First-principles data

1. IrRuYB₂ [I4̄m2]: DFT-r2SCAN computed E_gap 0.0 eV
2. MnCoCuSe₃ [P2₁/m]: DFT-HSE06 computed E_gap 0.0 eV
3. Ga₃RuGd [Pm3̄m]: DFT-r2SCAN computed E_gap 0.0 eV
4. C₄H₈N₂O [P2₁/c]: DFT-HSE06 computed E_gap 6.3 eV
5. Ti₂Te₃ [P3̄1c]: DFT-HSE06 computed E_gap 0.0 eV
6. CuNaF₂ [R3̄m]: DFT-HSE06 computed E_gap 3.6 eV
7. Zr2RhIn [P4/mmm]: DFT-r2SCAN computed E_gap 0.0 eV
8. CuAl2(SeO3)4 [P21/c]: DFT-HSE06 computed E_gap 4.0 eV
9. InCSO3F3 [P-1]: DFT-HSE06 computed E_gap 4.9 eV
10. Ag2NCl3 [C2/m]: DFT-HSE06 computed E_gap 0.4 eV
11. YNa₂F₆ [P6̄2m]: DFT-r2SCAN computed E_gap 0.0 eV
12. Au₅AgNb₄ [P4/mmm]: DFT-r2SCAN computed E_gap 0.0 eV